3C-silicon carbide, N_C-Al_Si pair, lowest-energy structure taken separately for each charge; r2SCAN (remark: not checked against measurements); P_min (q = 0), lowest principal value of the elastic dipole tensor Pij (P > 0 for expansion): 0.6 eV; intermediate eigenvalue of the elastic dipole tensor in charge state 0 (positive for lattice expansion): 0.6 eV; largest eigenvalue of the defect force-dipole tensor at charge 0 (positive when the defect expands the lattice): 0.9 eV
α-aluminum oxide [R-3c, #167], N_O-C_O pair, lowest-energy structure taken separately for each charge; HSE06 (remark: the supercell may bias an open shell's anisotropy; not checked against measurements); P_min (q = 0), lowest principal value of the elastic dipole tensor Pij (P > 0 for expansion): 0.3 eV; intermediate eigenvalue of the elastic dipole tensor in charge state 0 (positive for lattice expansion): 11.6 eV; largest eigenvalue of the defect force-dipole tensor at charge 0 (positive when the defect expands the lattice): 20.2 eV
wurtzite gallium nitride [P63mc, #186], Ca_Ga-As_N pair, lowest-energy structure taken separately for each charge; HSE06 (remark: not checked against measurements); P_min (q = 0), lowest principal value of the elastic dipole tensor Pij (P > 0 for expansion): 20.8 eV; intermediate eigenvalue of the elastic dipole tensor in charge state 0 (positive for lattice expansion): 39.5 eV; largest eigenvalue of the defect force-dipole tensor at charge 0 (positive when the defect expands the lattice): 39.5 eV
α-quartz germania, point defect Cu_i, lowest-energy structure on the migration pathway; PBEsol (remark: a rival form or path lies close; the supercell may bias an open shell's anisotropy; not checked against measurements); minimum eigenvalue of the elastic dipole tensor P(q = +2), electron chemical potential at the VBM (positive for a defect that expands the host): -1.1 eV; elastic dipole P_mid (intermediate eigenvalue, positive for outward expansion of the crystal), charge +2, EF = VBM: 0.4 eV; most positive principal value of the elastic dipole tensor for charge state +2, Fermi level pinned at the VBM (positive for an expansive defect): 4.1 eV
alpha-quartz SiO2 [P3221], C on Si's site next to Hf on Si's site, in its lowest form at each charge; HSE06 (remark: not checked against measurements); P_min (q = 0), lowest principal value of the elastic dipole tensor Pij (P > 0 for expansion): -7.4 eV; intermediate eigenvalue of the elastic dipole tensor in charge state 0 (positive for lattice expansion): -2.2 eV; largest eigenvalue of the defect force-dipole tensor at charge 0 (positive when the defect expands the lattice): 5.9 eV
ordered Hf0.5Zr0.5O2 [Pc, #7], W_Hf-N_O pair, atomically ordered alloy, global-minimum geometry for each charge state q; DD-r2SCAN (remark: not checked against measurements); minimum eigenvalue of the elastic dipole tensor P(q = +1), electron chemical potential at the VBM (positive for a defect that expands the host): -7.8 eV; elastic dipole P_mid (intermediate eigenvalue, positive for outward expansion of the crystal), charge +1, EF = VBM: -5.2 eV; most positive principal value of the elastic dipole tensor for charge state +1, Fermi level pinned at the VBM (positive for an expansive defect): 0.7 eV
rutile tin dioxide, point defect Pt_Sn, lowest-energy structure taken separately for each charge; DD-r2SCAN (remark: not checked against measurements); P_min (q = 0), lowest principal value of the elastic dipole tensor Pij (P > 0 for expansion): -5.7 eV; intermediate eigenvalue of the elastic dipole tensor in charge state 0 (positive for lattice expansion): -4.7 eV; largest eigenvalue of the defect force-dipole tensor at charge 0 (positive when the defect expands the lattice): -4.3 eV
zinc-blende GaAs [F-43m], Si on Ga's site next to interstitial H, in its lowest form at each charge; HSE06; P_min (q = 0), lowest principal value of the elastic dipole tensor Pij (P > 0 for expansion): -1.3 eV; intermediate eigenvalue of the elastic dipole tensor in charge state 0 (positive for lattice expansion): -0.4 eV; largest eigenvalue of the defect force-dipole tensor at charge 0 (positive when the defect expands the lattice): -0.4 eV